We ran r²SCAN, against HSE06's band edges on an iron interstitial in cubic PdSi64 (P-43m) and found that its E_C − E_D is 0.52 eV and its distance of the deepest charge transition level from the closer band edge is 0.52 eV.

We ran derived from HSE06, and from the study of doping limits (r²SCAN+rVV10, against HSE06's band edges) on orthorhombic In5As3Se3 (Pmm2) and found that its separation of the n-type and p-type Fermi-level pinning energies is 0.85 eV.

We ran HSE on NbBO4 (I41/amd) and found that its net magnetization is 0.0 Bohr magnetons per atom.

When tetragonal Al32Si16Te15S (P-4) is calculated with HSEsol, the net magnetization is 0.0 Bohr magnetons per atom.

When MnRhAl2 (P4/mmm) is calculated with r²SCAN+rVV10, the formation enthalpy is -0.7 eV atom⁻¹.

When orthorhombic SnO (Cmcm) is calculated with the RPA on parting layers (on PBEsol's orbitals, with r²SCAN+rVV10's spacing and relaxation), the exfoliation energy in the random phase approximation is 23.3 meV/Å².

We ran r²SCAN on orthorhombic CaPdSn (Pnma) and found that its volume is 23 Å³/atom.

We ran r²SCAN+U on the neutral chromium vacancy in kosmochlor (NaCrSi2O6) (Cr-rich regime) and found that its formation enthalpy is 9.7 eV.

We ran r²SCAN on MgAg7 (Fm-3m) and found that its density ρ is 9.31 g cm⁻³, its energy above the convex hull of competing phases is 14 meV per atom, its cohesive energy per atom is 2.78 eV atom⁻¹ and its N(E_F) is 0.30 per eV per atom.

When Ta4C3N (Pm-3m) is calculated with r²SCAN, the modulus of rigidity (G) is 213 GPa and the modulus of elasticity is 530 GPa.

When K2Cu2ZrS4 (C2/m) is calculated with HSE, the calculated minimum vertical gap between the valence and conduction bands is 0.76 eV and the calculated energy gap including spin-orbit interaction is 0.76 eV.

When Ca4Ni3(CN)2C (C2/m) is calculated with LDA, the volume is 14 Å³/atom.

We ran r²SCAN on orthorhombic BaCaGa4O8 (Imm2) and found that its net magnetization is 0.0 Bohr magnetons per atom.

When cubic Ca6GeO8 (Fm-3m) is calculated with HSE, the calculated minimum vertical gap between the valence and conduction bands is 4.38 eV.

When hexagonal UIrAl (P-62m) is calculated with r²SCAN, the modulus of rigidity (G) is 54 GPa and the modulus of elasticity is 144 GPa.

We ran r²SCAN on a zinc interstitial in hexagonal Cr5N6 (P6_3/mcm) and found that its excess volume of the cell with one added Zn atom over the pristine cell is 12.2 Å³ and its change in total magnetic moment of the cell on adding one Zn atom is 2 μB.